Simulation summary

compound  space group  case  method  remark  result
GeSi$_{3}$  P3m1  (0001)-plane biaxial strain: +1.5%  GFN1-xTB (tight binding)  -  computed direct gap E$_{g}$,dir 0.617 eV
breithauptite (NiSb)  -  +2% (0001) biaxial strain, out-of-plane dimension fixed  MACE-MPA-0 (machine-learned potential)  -  strain energy 11.43 meV per atom; mean in-plane stress (negative in compression) 4.884 GPa
LiCaGaAs$_{2}$  P3m1  (0001)-plane biaxial strain: -3.6%  PBE  without LO-TO splitting  ω$_{max}$(Γ) 406 cm-1
CrTiZrN3  Imm2  -0.5% biaxial strain in the (001) plane  PBE  -  electronic density of states near the Fermi level (within about 0.2 eV) 0.357 states/eV per atom; spin polarisation near the Fermi level -15.78 %; maximum spin magnetic moment on a single atom 2.099 μ_B; strain energy 0.799 meV per atom; mean in-plane stress (negative in compression) -2.396 GPa
Zr2MoRu3Si3  Amm2  +1% uniaxial strain along [100]  r²SCAN  -  V/N 15 A^3/atom
MnCuCo2Pt2Ni2  P4/mmm  -  PBE  -  V/N 13 A^3/atom
MoReS4  R3m  at 1.5 GPa  r2SCAN+D3(BJ)  -  volume strain ε$_{V}$ -3.257 %
ZnSnN$_{2}$  P-6m2  fixed ZnGeN$_{2}$ cell  PBE+D3(BJ)  -  ⟨d$_{NN}$⟩ 1.877 Å; average Sn-site bond length (3 nearest neighbors) 1.877 Å